Calculated properties

According to r²SCAN, Sr3CdPtO6 (strontium cadmium platinum oxide) (R-3c) (at 600 K) has a frequency below which heat is carried in 100 nm grains (50%) of 70 cm-1 and a frequency below which heat is carried in 100 nm grains (90%) of 202 cm-1. At the r2SCAN+rVV10 level, K3AsSe3 (P213) (at 300 K) shows a lattice thermal conductivity of 0.35 W/(m K), an isotopically pure lattice thermal conductivity of 0.35 W/(m K), a lattice thermal conductivity in 100 nm grains of 0.32 W/(m K), a lattice thermal diffusivity of 0.28 mm²/s, an isochoric heat capacity of 1.25 MJ/(m³ K) and a heat capacity weighted anharmonic linewidth percent of frequency of 5.2. At the r²SCAN level, Ni2Ge (Pnma) shows a mean on site force constant (Ni) of 123 N/m and a mean on site force constant (Ge) of 178 N/m. At the r²SCAN level, SrPdWO6 (P312) (at 600 K) shows a lattice thermal conductivity within one 100 nm grain (a) of 2.4 W/(m K), a lattice thermal conductivity within one 100 nm grain (b) of 2.4 W/(m K) and a lattice thermal conductivity within one 100 nm grain (c) of 1.3 W/(m K).